DFT results

| crystal | space group | system | method | result |
|---|---|---|---|---|
| AlCu3 | P-3m1 | at 2 GPa | LDA | volume 11.7 Å³/atom |
| Hf2SrPbO6 | Amm2 | - | PBE | formation energy -2.90 eV/atom |
| Ga8ZnV2La2 | I4/mmm | - | PBE | lattice constant a 4.305 Å; lattice constant c 27.82 Å |
| CrTlSi2O6 | C222 | - | PBE+U | net magnetic moment 0.00 μB/atom |